Hf4C2SbTe in P-6m2, B substituting for C, 1 in 8 / r²SCAN / energy of substitution 0.46 eV
(110) TiRu$_2$Ni$_3$Al$_4$ surface in P4mm, d$_{slab}$ = 8.4 Å / MS-B86bl (remark: doubtful) / density of electronic states g(E) within roughly 0.2 eV on either side of the Fermi level 0.549 states/eV per atom